Simulation summary

Task: estimate the TASK result for interstitial O near the a-La2O3/a-SiO2 interface (4.8 Å into the amorphous SiO2 from interface 2, bonded to 1 O + 1 Si at charge 0, bonded to 2 Si at charge -2) (remark: one site in one model; includes a wider rearrangement of the stack; the defect moves or rebonds away from this site; not converged with the cell's size; its depth differs with its charge; the same calculation in HSE06 missed its lab check).
Answer: effective correlation energy U for defect charge q = -1 -2.21 eV

Task: estimate the r²SCAN+rVV10 result for AlN:Ca (rock salt, 12.5 cation% Ca, 4.17% of N sites vacant for charge compensation) (stress-free, one quasi-random Al42Ca6N46 cell).
Answer: effective coordination number around Al 5.4, mean bond length at Al sites 2.024 angstrom, effective coordination number around Ca 5.6, mean bond length at Ca sites 2.277 angstrom, effective coordination number around N 5.3 and mean bond length at N sites 2.034 angstrom

Q: What does DFT-HSE06 give for the vacancy-carbon pair (Va_Si–C_Si) in 3C-silicon carbide (space group F-43m) (in its lowest form at each charge) (remark: the spin is unsure; not checked against measurements)?
A: The V_rel (q = 0) is -6.7 Å^3, the min. slope of formation energy vs. (001) biaxial tensile strain across orientational variants of the defect, charge 0 is 52 meV/%, the upper bound over defect orientations of the formation energy change per unit tensile biaxial strain in the (001) plane, defect charge 0 is 166 meV/%, the rate of change of the formation energy with uniaxial-stress tensile strain along [110], q = 0, lowest value over orientations is 5 meV/% and the strain derivative of the defect formation energy for uniaxial stress along [110] (tensile strain positive), charge state 0, maximum over defect orientations is 98 meV/%.

Q: What does r²SCAN on r²SCAN+rVV10 geometries give for the reaction La-O + CH3OH → La-OCH3 + H-O of one molecule with one La-O bond in amorphous phase of La2O3 (mean over 2 typical bonds) (remark: the same calculation in r2SCAN+rVV10 missed its lab check on reaction energies; a learned potential made the glass; the search is unsure in glasses with a metal; many such bonds gave no path; at some sites the attacked bond doesn't fully break; at some sites the search may have missed a lower form)?
A: The energy of the product minus that of the free molecule plus the empty glass is 0.91 eV.

Q: What does rev-vdW-DF2//r²SCAN+rVV10 give for the reaction 1/2 I2(g) → I(surface) on I-covered Ir(100) at a coverage of 6.8 I atoms/nm², starting from the clean surface (1.18 nm² cell) (remark: r2SCAN+rVV10 missed its lab check)?
A: The integral reaction energy at this coverage, averaged from zero coverage is -1.88 eV and the ΔEr averaged over the coverage interval starting at 3.4 nm⁻² and ending at this coverage is -1.43 eV.

Task: estimate the harmonic transition-state theory on optB88-vdW//rev-vdW-DF2 result for CH3CH(CH3)OH(ads) → CH3C(CH3)OH(ads) + H(ads) on Ru(0001) with 1.3 nm⁻² of preadsorbed 1,5-cyclooctadiene (1.59 nm² cell, cod: 1,5-cyclooctadiene) (remark: the same calculation in rev-vdW-DF2 missed its lab check on clean surfaces' barriers; any barrier to entering the layer is left out; may be too fast, as any rise to the separated fragments isn't counted).
Answer: log10 of the reactive sticking coefficient at 300 °C, neglecting site blocking by the layer -4.4

Task: estimate the r²SCAN+rVV10 + harmonic transition-state theory on rescaled r²SCAN geometries and vibrations result for phosphorus interstitial migration in Ni2Al3 (space group P-3m1) (at rest P takes a site of Al and pushes that atom out, in the fastest direction, within the (001) plane, under 1 bar of P2, as if the solution stayed dilute and no compound formed) (remark: not checked against measurements; one saddle of the network is mostly a move of host atoms, with an assumed prefactor).
Answer: log₁₀ of the permeability Φ (atoms m⁻¹ s⁻¹) at 400 °C 12.5 and log₁₀ of the permeability Φ (atoms m⁻¹ s⁻¹) at 800 °C 14.5

Task: estimate the LC-ωPBE-D3(BJ)/SMD//B3LYP-D4 with no outer waters result for the aqueous conversion of [Y(C2H5O7P2)(H2O)6] (square antiprismatic, singlet, ligand bound by 2 phosphoryl O, protonated at alcohol O and phosphoryl O) to [Y(C2H5O7P2)(H2O)5] (dodecahedral, singlet, ligand bound by 3 phosphoryl O, protonated at alcohol O and phosphoryl O) (balanced by liquid water; ligand, in any protonation state: 1-hydroxyethane-1,1-diphosphonate) (remark: not checked against measurements).
Answer: ΔG°(25 °C) -8.5 kJ/mol

Task: estimate the HISS result for N on O's site in HfZrO4 (space group Pc) (on the O site with 2 Hf + 2 Zr neighbours at a mean 2.19 Å, net spin 0 μB at charge +5 and 1 μB at charge +4, in a metastable form at charge +5) (remark: it has rearranged away from the named sites; one charge is never the lowest (negative U); an unsure charge correction; a lower structure may be missing; the host also self-traps holes; such values missed their lab check).
Answer: vertical photoionization energy for hole emission from charge state +5 2.25 eV

Task: estimate the HSE06 on r²SCAN geometries result for an In atom (with a share of the trapped electrons; neighbours O at 2.11, 2.18, 2.24, 2.33 and 2.38 Å; nearest metal Ga at 2.65 Å; 1.95 Å from the defect) at an O vacancy with one H 2.9 Å away (charge -1; as H on metal; the missing O was bonded to 2 In, 1 Ga and 1 Zn; the metals nearest to the vacant site are Ga at 1.6 Å, In at 1.9 Å, Zn at 2.3 Å, In at 2.3 Å and Zn at 3.0 Å) in amorphous In-Ga-Zn oxide (In:Ga:Zn = 2:1:1) (remark: such values missed their lab check, which had only other elements; a learned potential made the glass; it may ionize in a larger cell; metals trap two of the electrons, and in HSE06 such forms are almost never as stable as charge +1).
Answer: C_Q (e²qQ/h) of ¹¹⁵In -182 MHz and quadrupolar asymmetry parameter ηQ 0.52

Q: What does PBEsol on HSE06 geometries give for the magnesium-carbon pair (Mg_B–C_B) in zinc-blende boron nitride (charge -1, spin 1/2, about C1 symmetry, nucleus: C with 3 N at 1.40 to 1.48 Å, part of the defect and with the most spin) (remark: this charge is never the stable one)?
A: The isotropic HFCC for ¹³C is 153 MHz, the dipolar part of the ¹³C hyperfine interaction, (A∥ − A_iso)/2 is 58.1 MHz and the ∫(ρ↑ − ρ↓) dV over the atom's Voronoi cell is 0.451 electrons.

Q: What does r²SCAN+rVV10 give for a lone Os ad-atom on Ta(110)?
A: The shortest distance to an Ta atom at the most stable adsorption site is 2.43 angstrom, the height above the topmost atom of the clean surface at the most stable adsorption site is 1.68 angstrom, the atoms-in-molecules (AIM) charge at the lowest-energy site is -1.20 e and the absolute Hirshfeld spin moment of the adatom at its most stable site is 0.00 μ_B.

Task: estimate the ωB97M-V//ωB97X-D3(BJ) result for gaseous Cr(CO)4(N2) (name: tetracarbonyl(dinitrogen)chromium) (remark: far from the other functionals).
Answer: ionisation energy (vertical) 7.68 eV

Q: What does rev-vdW-DF2//r²SCAN+rVV10 give for Si(OEt)4 adsorbed on bare monoclinic HfO2(001) (coverage 0.95 per nm², intact) (remark: not checked against measurements; partly dissociated, with a bond stretched by over 18%; the surface is metastable, as it has a lower form; at best metastable, as a reacted form is lower in r2SCAN+rVV10)?
A: The adsorbate binding energy Eb (more negative = stronger binding) is -3.02 eV.

Task: estimate the RPBE//rev-vdW-DF2 result for the reaction CuI* + Al* → AlI* + Cu* on Al/Cu-terminated η2-CuAl(001) (axes b < c < a) (remark: this method puts whole depositions too far uphill).
Answer: surface reaction energy ΔE, each adsorbate in its own cell 0.47 eV

Q: What does harmonic transition-state theory on rev-vdW-DF2 give for the elementary step CHNH2* → CNH2* + H* at the Al/Ru-terminated (110) surface of RuAl (remark: this method missed its lab check on barriers)?
A: The log10 of the forward rate coefficient in s⁻¹ at 200 °C is 10.3, the log10 of the forward rate coefficient in s⁻¹ at 300 °C is 10.8, the log10 of the forward rate coefficient in s⁻¹ at 400 °C is 11.2 and the log10(k_rev/s⁻¹) at 300 °C, per site at unit coverages is 2.3.

Q: What does r²SCAN+rVV10 give for Mo on Si's site near the interface of amorphous SiO2 on monolayer MoS2 (6.9 Å into the amorphous SiO2 from interface 2, at a site bonded to 4 O, Fermi level at the VBM of monolayer MoS2, against bcc Mo and Si) (remark: one site in one model; not checked against measurements)?
A: The E_form(q = +1) is 4.41 eV and the E_form(q = 0) is 4.89 eV.

Q: What does HSE06 + transition-state theory with r²SCAN prefactors give for an O vacancy in amorphous In-Zn oxide (In:Zn = 1:1) (remark: a learned potential made the glass; not checked against measurements)?
A: The standard deviation among samples of the activation energy of the defect diffusivity D, charge +2, 100 to 400 °C is 0.14 eV.

Q: What does rev-vdW-DF2 give for SiBrCH3(ads) on Mo5Si3(110) with Si termination?
A: The net Bader charge of the adsorbate is -0.15 e, the Δφ on adsorption at 1.01 nm² per adsorbate is 0.12 eV and the highest harmonic wavenumber of the adsorbate is 3016 cm⁻¹.

Task: estimate the r²SCAN+rVV10 result for a single Ge adatom on Mo(211) (remark: the slab's magnetism may be an artefact).
Answer: energy change on exchange with a top-layer atom 0.865 eV

Q: What does RPBE//r²SCAN+rVV10 give for initially bare Al(100), after adsorbing 0.8 N per nm² (1.27 nm² cell) (remark: a rebuilt layer, which a real surface needn't reach; r2SCAN+rVV10 missed its lab check on level shifts)?
A: The Φ is 4.22 eV and the shift in work function (ΔΦ) caused by the surface modification is -0.02 eV.

Q: What does RPBE on rescaled r²SCAN geometries give for fluorine interstitial migration in vanadium nitride (space group P-6m2) (on the way F takes a site of N and pushes that atom out) (remark: not checked against measurements; a lower path may have been missed)?
A: The activation barrier for 3D migration neglecting zero-point vibrational energy is 3.56 eV and the 3D diffusion barrier with r2SCAN zero-point correction is 3.51 eV.

Task: estimate the ωB97M-V//r²SCAN+rVV10 result for SiH2Cl2 adsorbed on GaAs(100)-(2×2), ending in As dimers with one H each (coverage 0.78 per nm², intact) (remark: not checked against measurements).
Answer: adsorbate binding energy Eb (more negative = stronger binding) -0.51 eV

Task: estimate the r²SCAN+rVV10 on rev-vdW-DF2 geometries result for an ordered monolayer of the phosphonic acid C8H19O3P (R-PO(OH)2 → RPO3H* + H*, R = octyl, H* on a surface anion) on pristine RuO2(110) (2.55 molecules per nm², 1 per cell) (remark: this kind of calculation missed its lab check; r2SCAN+rVV10's magnetism here may be an artefact; such changes were mostly too negative; without spin, though the layer may be magnetic).
Answer: Φ_coated − Φ_uncoated -0.62 eV